We ran rev-vdW-DF2//r2SCAN+rVV10 on the removal of one surface atom as SiF(g) on F-exchanged Si(111):Cl (one Cl per top Si atom) with 5.2 Cl per nm² converted to F (cell area 1.15 nm²) (remark: not checked against measurements; an upper bound) and found that its energy required for removal at the least strongly held site found, any ligands being taken from the surface is 5.50 eV.